With DFT-HSE06, we obtain for Ru3PtNiAl5 (P4mm, #99) (+4.5% [001]/[100] shear strain) a D(E) averaged from about 0.2 eV below to about 0.2 eV above EF of 0.220 states/eV per atom, a strain energy of 9.235 meV/atom and a tangential stress of 5.023 GPa.